ωB97X-D3(BJ) predicts that the reactant-side complex (gas-phase ligand exchange, RhCl3 + SiH3N(CH3)2 → Rh(N(CH3)2)Cl2 + SiH3Cl) (singlet) has a distance between the Rh and Cl atoms whose bond is broken in the reaction of 2.31 Å, a Mayer bond order of the Rh–Cl bond broken in the reaction of 0.91, a distance between the Si and N atoms whose bond is broken in the reaction of 1.78 Å, a Mayer bond order of the Si–N bond broken in the reaction of 0.87, a Rh–N distance (bond formed in the reaction) of 2.02 Å and a Rh–N Mayer BO (bond made in the reaction) of 0.70.

ωB97X-D3(BJ) gives the transition state of the gas-phase ligand exchange RhCl3 + Al(N(CH3)2)3 → Rh(N(CH3)2)Cl2 + Al(N(CH3)2)2Cl (singlet path, step 2 of 2) (remark: spin-contaminated) a distance between the Rh and Cl atoms whose bond is broken in the reaction of 2.52 Å, a Mayer bond order of the Rh–Cl bond broken in the reaction of 0.51, a distance between the Al and N atoms whose bond is broken in the reaction of 2.39 Å, a Mayer bond order of the Al–N bond broken in the reaction of 0.21, a Rh–N distance (bond formed in the reaction) of 1.94 Å and a Rh–N Mayer BO (bond made in the reaction) of 0.88.